Calculated properties

When the recoil ejection of H from the surface of Si(110), with one H on each top Si atom, then modified (added H: 6.4 per nm²) (kick along the outward normal to the H atom, which has 1 H-Si bond to the surface and is outermost, 1.25 nm² cell at 0 K, one trajectory after a recoil of 4.058 eV) is calculated with r2SCAN molecular dynamics, the atomic-sphere-projected spin magnetic moment of the hydrogen at 2.03 fs into the trajectory is 0.00 μB, the atomic-sphere-projected spin magnetic moment of the hydrogen at 4.65 fs into the trajectory is 0.00 μB, the atomic-sphere-projected spin magnetic moment of the hydrogen at 8.53 fs into the trajectory is 0.32 μB and the atomic-sphere-projected spin magnetic moment of the hydrogen at 13.98 fs into the trajectory is 0.36 μB.
We ran r2SCAN molecular dynamics on the recoil ejection of H from the surface of initially adsorbate-free Cu(111) slab with H added at an areal density of 1.5 nm⁻² (T = 0 K, cell area A = 0.66 nm², E_recoil = 2.719 eV, outward and ⊥ surface, outermost H bound to 3 substrate Cu atoms, single trajectory) and found that its atomic-sphere-projected spin magnetic moment of the hydrogen at 2.43 fs into the trajectory is 0.00 μB, its atomic-sphere-projected spin magnetic moment of the hydrogen at 5.37 fs into the trajectory is 0.00 μB, its atomic-sphere-projected spin magnetic moment of the hydrogen at 9.68 fs into the trajectory is 0.28 μB and its atomic-sphere-projected spin magnetic moment of the hydrogen at 15.17 fs into the trajectory is 0.34 μB.